Simulation summary

Sr2Ni4AlGe3 (P-4m2), neutral Ge vacancy (4-fold site), 30-atom cell | GGA-PBEsol | density of states within about 0.4 eV of the Fermi level 0.683 states/eV per atom
NbSe2 (P-6m2), Ti atom occupying a Nb lattice site (site 3 of 3), 1 in every 12 substituted | SOGGA | density of states within about 0.4 eV of the Fermi level 0.731 states/eV per atom | spin polarisation near the Fermi level 1.96 % | largest spin moment on one atom 0.319 μB
TaPt6Al (P4/mmm), Ge atom occupying an Al lattice site, 1 in every 4 substituted | r2SCAN+D3(BJ) | density of states within about 0.4 eV of the Fermi level 0.342 states/eV per atom
MgTa3Fe8 (Cm), neutral O in an interstitial position, supercell of 36 atoms | GGA-PBEsol (remark: doubtful: the cell isn't fully relaxed) | density of states within about 0.4 eV of the Fermi level 1.013 states/eV per atom | spin polarisation near the Fermi level -10.30 % | net spin moment of the cell 31.22 μB | largest spin moment on one atom 1.675 μB
SnPt2STe5 (Cm) | r2SCAN+SOC | density of states within about 0.4 eV of the Fermi level 0.273 states/eV per atom
HfTa5W6 (C2/m), neutral N in an interstitial position, supercell of 24 atoms | optB88-vdW | density of states within about 0.4 eV of the Fermi level 0.697 states/eV per atom
Zr4S5SeTe2 (Pm) | rVV10 | density of states within about 0.4 eV of the Fermi level 0.211 states/eV per atom
ZrTiPd2Cu2Al2 (P-4m2) | AM05 | density of states within about 0.4 eV of the Fermi level 0.453 states/eV per atom
Sc3NbO (Pm-3m), neutral missing O atom, supercell of 40 atoms | HSE | density of states within about 0.4 eV of the Fermi level 0.801 states/eV per atom
Ta2Sn3Se10 (P-1), neutral missing Se atom (site 2 of 5), supercell of 30 atoms | vdW-DF-cx (remark: doubtful: the average over energy may be far from the value at the Fermi level itself, and can even change the other way) | density of states within about 0.4 eV of the Fermi level 0.234 states/eV per atom
Pd3In (Pmmn), Zn atom occupying an In lattice site, 1 in every 8 substituted | HISS | density of states within about 0.4 eV of the Fermi level 0.252 states/eV per atom
CaAu10Ag2 (P-1), Zn atom occupying an Ag lattice site, 1 in every 4 substituted | r²SCAN | density of states within about 0.4 eV of the Fermi level 0.259 states/eV per atom
TaPd (P4/mmm), neutral Ta vacancy, 32-atom cell | GGA-PBEsol | density of states within about 0.4 eV of the Fermi level 0.760 states/eV per atom
L12 Ni3Ge, Zn atom occupying a Ge lattice site, 1 in every 8 substituted | LDA | density of states within about 0.4 eV of the Fermi level 0.875 states/eV per atom
ordered In0.25Ga0.75As (Pm-3m) | GGA-PBEsol | density of states within about 0.4 eV of the Fermi level 0.498 states/eV per atom
LaScAl2 (Fm-3m), neutral La vacancy, 32-atom cell | optB88-vdW | density of states within about 0.4 eV of the Fermi level 0.701 states/eV per atom
Nb2MoRu (P4/mmm) | MS2 | density of states within about 0.4 eV of the Fermi level 0.503 states/eV per atom
Ta2Co (I4/mcm), As atom occupying a Co lattice site, 1 in every 8 substituted | GGA-PBEsol | density of states within about 0.4 eV of the Fermi level 0.908 states/eV per atom
Sc2C (P-3m1), La substituting for Sc, 1 in 18 | GGA-PBEsol | density of states within about 0.4 eV of the Fermi level 0.832 states/eV per atom
Ca3Mg2Ag (C2/m) | r²SCAN | density of states within about 0.4 eV of the Fermi level 0.737 states/eV per atom
Pd12InSb3 (P4/mmm), Cd atom occupying a Sb lattice site (site 1 of 2), 1 in every 6 substituted | SOGGA | density of states within about 0.4 eV of the Fermi level 0.363 states/eV per atom
ordered Ni5Si0.5Ge0.5 (P-1) | r²SCAN | density of states within about 0.4 eV of the Fermi level 0.950 states/eV per atom | spin polarisation near the Fermi level -46.68 % | largest spin moment on one atom 0.432 μB
Au2InSn3 (P-6m2), Sb atom occupying a Sn lattice site (site 4 of 4), 1 in every 18 substituted | rMS-RPBEl | density of states within about 0.4 eV of the Fermi level 0.431 states/eV per atom
Rh4CuZnGa2 (P4/mmm), Pb atom occupying a Ga lattice site (site 2 of 2), 1 in every 8 substituted | HSE | density of states within about 0.4 eV of the Fermi level 0.338 states/eV per atom
Sr3YIr8 (Cm) | MS-PBEl | density of states within about 0.4 eV of the Fermi level 0.889 states/eV per atom
La2MnPt3As4 (P-4m2) | GGA-PBEsol (remark: not the ground state) | density of states within about 0.4 eV of the Fermi level 0.506 states/eV per atom | spin polarisation near the Fermi level -32.93 % | largest spin moment on one atom 3.371 μB
Nb6IrSn (Pm-3), Sb atom occupying a Sn lattice site, 1 in every 4 substituted | LAK | density of states within about 0.4 eV of the Fermi level 0.959 states/eV per atom
Ti2GaC MAX phase, vanadium atom occupying a Ga lattice site, 1 in every 8 substituted | HSEsol | density of states within about 0.4 eV of the Fermi level 0.348 states/eV per atom | spin polarisation near the Fermi level 3.54 % | net spin moment of the cell 2.997 μB | largest spin moment on one atom 2.452 μB
CaMg6Y (P-6m2) | AM05 | density of states within about 0.4 eV of the Fermi level 0.712 states/eV per atom
CrGeO4 (I41md) | LDA | density of states within about 0.4 eV of the Fermi level 0.207 states/eV per atom | spin polarisation near the Fermi level 97.49 % | largest spin moment on one atom 1.951 μB
Zr4Nb2C3N3 (C2/m) | HSE | density of states within about 0.4 eV of the Fermi level 0.209 states/eV per atom
Co5NiB2 (Pmn21), C atom occupying a B lattice site (site 2 of 2), 1 in every 8 substituted | HSE | density of states within about 0.4 eV of the Fermi level 0.222 states/eV per atom | spin polarisation near the Fermi level -10.49 % | net spin moment of the cell 33.72 μB | largest spin moment on one atom 1.854 μB